DFT results

crystal & space group & theory & 450 nm reflectance [%] & 550 nm reflectance [%] & 633 nm reflectance [%] & 650 nm reflectance [%] \\
\hline
CrFeAs & F-43m & r²SCAN & 49 & 41 & 48 & 47 \\
Ba2Ag5In5 & Amm2 & r²SCAN & 61 & 58 & 61 & 62 \\
AgAl2 & P3m1 & r²SCAN & 77 & 78 & 80 & 80 \\
BaSc2Pd9 & R-3m & r²SCAN & 55 & 56 & 60 & 60 \\
Li4Pd3Si & R32 & r²SCAN & 51 & 49 & 53 & 54 \\
orthorhombic NaPdPb & Fmmm, orthorhombic & r²SCAN & 52 & 56 & 59 & 59 \\
Pd12Cu3Ag & P4/mmm & r²SCAN & 64 & 66 & 68 & 69 \\
orthorhombic Mg3Cu5 & Cmmm, orthorhombic & r²SCAN & 71 & 62 & 69 & 74 \\
tetragonal MnPdPt4As & P4/mmm, tetragonal & r²SCAN & 60 & 61 & 63 & 63 \\
MnVS4 & C2/m & r2SCAN+rVV10 & 36 & 38 & 39 & 39 \\
rhombohedral Y8Te4SeS3 & R-3m, rhombohedral & r2SCAN+rVV10 & 27 & 41 & 47 & 47 \\
tetragonal HfTiPd & P4/mmm, tetragonal & r²SCAN & 62 & 60 & 63 & 62 \\
SrNiRuP2 & I-4m2 & r²SCAN & 37 & 41 & 46 & 47 \\
rhombohedral NaCd4As3 & R-3m, rhombohedral & r²SCAN & 43 & 35 & 40 & 41 \\
tetragonal CePd6Bi & P4/mmm, tetragonal & r²SCAN & 54 & 52 & 50 & 50 \\
orthorhombic TiTa3W4 & Immm, orthorhombic & r²SCAN & 51 & 53 & 55 & 55 \\
orthorhombic Sr3Ni3Zn & Cmcm, orthorhombic & r²SCAN & 50 & 50 & 52 & 53 \\
orthorhombic Ca2Rh5Si4 & Fmmm, orthorhombic & r²SCAN & 47 & 51 & 54 & 54 \\
cubic Li3Ni4Ge4 & I-43m, cubic & r²SCAN & 54 & 53 & 43 & 44 \\
tetragonal PdPtBi4 & P4/mmm, tetragonal & r2SCAN+rVV10 & 63 & 55 & 54 & 55 \\
monoclinic Ca2RuSi2 & C2/m, monoclinic & r²SCAN & 46 & 43 & 43 & 44 \\
triclinic KLiAg2Cl6 & P1, triclinic & r2SCAN+rVV10 & 13 & 23 & 29 & 30 \\
Sc5IrAl4 & P4/mmm & r²SCAN & 53 & 58 & 60 & 60 \\
cubic Ru3Sn7 & Im-3m, cubic & r²SCAN & 52 & 46 & 38 & 38 \\